Compound  Space group  Theory  Result
NiSbF5  P-1  r2SCAN+U  principal EFG component Vzz at the Sb site -25.5 ×10²¹ V/m²; Sb-site field-gradient asymmetry parameter 0.65; absolute value of eQV_zz/h at the antimony nucleus 334 MHz; highest zero-field quadrupole resonance frequency of the Sb nuclei 93.8 MHz
La2Pt4AuSi3  P-4m2  r²SCAN  principal EFG component Vzz at the La site 4.37 ×10²¹ V/m²; La-site field-gradient asymmetry parameter 0.94; absolute value of eQV_zz/h at the lanthanum nucleus 21.8 MHz; highest zero-field quadrupole resonance frequency of the La nuclei 4.22 MHz
C54 RuAl2  -  r²SCAN  principal EFG component Vzz at the Ru site -5.92 ×10²¹ V/m²; Ru-site field-gradient asymmetry parameter 0.76; absolute value of eQV_zz/h at the ruthenium nucleus 65.9 MHz; highest zero-field quadrupole resonance frequency of the Ru nuclei 18.1 MHz; principal EFG component Vzz at the Al site -1.97 ×10²¹ V/m²; Al-site field-gradient asymmetry parameter 0.22
LiCrV(PO4)2(OH)2  P1  r2SCAN+U  principal EFG component Vzz at the Li site 0.164 ×10²¹ V/m²; Li-site field-gradient asymmetry parameter 0.52; absolute value of eQV_zz/h at the lithium nucleus 0.159 MHz; highest zero-field quadrupole resonance frequency of the Li nuclei 0.083 MHz; principal EFG component Vzz at the Cr site -0.58 ×10²¹ V/m²; Cr-site field-gradient asymmetry parameter 0.87
monoclinic CsHSO4  -  r²SCAN  principal EFG component Vzz at the Cs site -2.54 ×10²¹ V/m²; Cs-site field-gradient asymmetry parameter 0.88; absolute value of eQV_zz/h at the cesium nucleus 0.211 MHz; highest zero-field quadrupole resonance frequency of the Cs nuclei 0.041 MHz; principal EFG component Vzz at the H site 2.57 ×10²¹ V/m²; H-site field-gradient asymmetry parameter 0.15
YOsPO  P4/nmm  r²SCAN  principal EFG component Vzz at the Y site 5.94 ×10²¹ V/m²; Y-site field-gradient asymmetry parameter 0.00; principal EFG component Vzz at the P site -3.89 ×10²¹ V/m²; P-site field-gradient asymmetry parameter 0.00; principal EFG component Vzz at the O site 0.21 ×10²¹ V/m²; O-site field-gradient asymmetry parameter 0.00
Zr3Bi2Te  Cmcm  r²SCAN  principal EFG component Vzz at the Bi site -29.5 ×10²¹ V/m²; Bi-site field-gradient asymmetry parameter 0.81; absolute value of eQV_zz/h at the bismuth nucleus 301 MHz; highest zero-field quadrupole resonance frequency of the Bi nuclei 47.4 MHz; principal EFG component Vzz at the Te site 4.53 ×10²¹ V/m²; Te-site field-gradient asymmetry parameter 0.31
Cs2NaScSb2  Ibam  r2SCAN+rVV10  principal EFG component Vzz at the Sb site 8.60 ×10²¹ V/m²; Sb-site field-gradient asymmetry parameter 0.15; absolute value of eQV_zz/h at the antimony nucleus 113 MHz; highest zero-field quadrupole resonance frequency of the Sb nuclei 33.7 MHz
Rb3LaCl6  R-3  r2SCAN+rVV10  principal EFG component Vzz at the La site -1.64 ×10²¹ V/m²; La-site field-gradient asymmetry parameter 0.00; absolute value of eQV_zz/h at the lanthanum nucleus 8.19 MHz; highest zero-field quadrupole resonance frequency of the La nuclei 1.76 MHz; principal EFG component Vzz at the Cl site 1.64 ×10²¹ V/m²; Cl-site field-gradient asymmetry parameter 0.39
Sr2ScRh4Sb3  P-4m2  r²SCAN  principal EFG component Vzz at the Sr site 2.45 ×10²¹ V/m²; Sr-site field-gradient asymmetry parameter 0.09; absolute value of eQV_zz/h at the strontium nucleus 18.0 MHz; highest zero-field quadrupole resonance frequency of the Sr nuclei 3.01 MHz; principal EFG component Vzz at the Sc site 2.91 ×10²¹ V/m²; Sc-site field-gradient asymmetry parameter 0.00
Rb3La(PO4)2  P-3m1  r²SCAN  principal EFG component Vzz at the La site 1.14 ×10²¹ V/m²; La-site field-gradient asymmetry parameter 0.00; absolute value of eQV_zz/h at the lanthanum nucleus 5.66 MHz; highest zero-field quadrupole resonance frequency of the La nuclei 1.21 MHz; principal EFG component Vzz at the P site -2.70 ×10²¹ V/m²; P-site field-gradient asymmetry parameter 0.00
C21H19P  P1  r2SCAN+rVV10  principal EFG component Vzz at the P site -12.5 ×10²¹ V/m²; P-site field-gradient asymmetry parameter 0.06